First-principles data

According to MACE-MPA-0 (machine-learned potential), the (110) face of ZrAlC₂ (P4/mmm) (4.6 Å slab) has a surface energy γ of 1.28 J/m^2.
At the PET-OMat-S (machine-learned potential) level, the (110) face of NiCuAl₂ (P4/mmm) (4.1 Å slab) shows a surface energy γ of 1.28 J/m^2.
At the PET-OMat-S (machine-learned potential) level, the (112̄0) face of In₂CS (R3m) (7.7 Å slab) shows a surface energy γ of 0.71 J/m^2.
According to DFT (PBEsol), the (111) face of bcc Cr (6.5 Å slab) has a surface energy γ of 4.01 J/m^2. Measurements on Cr (Im-3m) find a mean surface energy of 2.3 J/m² (at the melting point).